Computed values

We ran r2SCAN+rVV10 on an isolated Au adatom at the A-type step (square microfacet) of Mg(0001) (remark: this method missed its lab check on barriers; the adatom is metastable, as it's lower once it enters or rearranges the surface) and found that its upper-terrace diffusion barrier (hopping) is 0.042 eV, its edge-diffusion activation barrier at the lower step edge (hop mechanism) is 0.582 eV, its barrier for adatom descent by rolling over the step edge, from the upper-edge site is 0.325 eV, its ES barrier for descent by hopping, E_saddle(step) − E_saddle(terrace) is 0.195 eV, its descent saddle-point energy for the exchange mechanism, relative to the upper-edge adsorption site is 0.012 eV and its Ehrlich–Schwoebel barrier for exchange (step-descent saddle energy minus terrace saddle energy) is -0.119 eV. We ran RPBE on an isolated In adatom at the A-type step (square microfacet) of Os(0001) (remark: the same calculation in r2SCAN+rVV10 missed its lab check on barriers) and found that its upper-terrace diffusion barrier (hopping) is 0.034 eV, its edge-diffusion activation barrier at the lower step edge (hop mechanism) is 0.388 eV, its barrier for adatom descent by rolling over the step edge, from the upper-edge site is 0.146 eV and its ES barrier for descent by hopping, E_saddle(step) − E_saddle(terrace) is 0.113 eV.